First-principles data

DFT-PBEsol run on CoAuSn8 intermetallic (space group #21), on the lattice of PdAuSn8 finished: mean nearest-neighbour (NN) spacing = 2.710 Å, mean distance between the cobalt site and the 8 closest atoms = 2.692 Å
DFT-PBE run on cerium tin sulfide (Ce2SnS5) (space group #55), +1% biaxial strain in the (100) plane finished: magnetic moment = 0.2 μB/atom
DFT-PBEsol run on zinc oxide (ZnO) (space group #216), -4.5% biaxial strain in the (110) plane (remark: doubtful) finished: static k value = 11 [observed: unstrained ZnO (P63mc): static permittivity = 8.75]
DFT-PBEsol run on ZrGeSi2O8 (space group #5), -1.5% biaxial strain in the (100) plane finished: unit cell dimension a = 7.409 Å, cell parameter along the b axis = 7.285 Å, lattice constant c = 7.268 Å, volumetric mass density = 2.947 g/cc, mean nearest-neighbour (NN) spacing = 1.674 Å, distance from zirconium to the closest atom in its first coordination shell = 1.940 Å
DFT-PBEsol run on cesium tin lead chloride (Cs2SnPbCl6) (space group #123) finished: unit cell dimension a = 5.568 Å, lattice constant c = 11.13 Å, volumetric mass density = 3.872 g/cc, mean nearest-neighbour (NN) spacing = 2.996 Å, distance from cesium to the closest atom in its first coordination shell = 3.905 Å, longest Cs–neighbour distance in the first coordination sphere = 3.966 Å
DFT-PBEsol run on wurtzite ZnSe (space group #186), +0.5% uniaxial strain along [0001] finished: strain energy per atom = 0.125 meV atom⁻¹, uniaxial stress (tension positive) = 0.418 GPa
DFT-PBEsol run on magnesium aluminum nitride (Mg3Al2N4) (space group #15) finished: unit cell dimension a = 9.860 Å, cell parameter along the b axis = 7.264 Å, lattice constant c = 5.430 Å, volumetric mass density = 3.124 g/cc, mean nearest-neighbour (NN) spacing = 1.976 Å, conventional unit-cell parameter β = 90.23 ° [observed: Mg3Al2N4 (hexagonal): density = 3.05 g/cm³]
WC run on MnFe7 intermetallic (space group #65), +1% biaxial strain in the (010) plane, other dimensions held finished: magnetic moment = 2.0 μB/atom
DFT (LDA) run on Na2Si2O5 (space group #123), +1% biaxial strain in the (100) plane finished: strain energy per atom = -1.734 meV atom⁻¹, mean in-plane stress σ∥ (positive = tensile) = -2.805 GPa
r2SCAN+rVV10 run on Bi4S3Te3 (space group #12) finished: V/N = 31 A^3/atom
optB88-vdW run on CrP (space group P63/mmc) (remark: doubtful: it includes the strain energy of another functional's geometry) finished: heat of formation = -0.5 eV atom⁻¹ [observed: CrP (Pnma): formation enthalpy = -106.7 kJ/mol (298 K, relative to red phosphorus)]
RPBE run on TiMg2SiO6 (space group #146) finished: calculated band-gap energy = 3.4 eV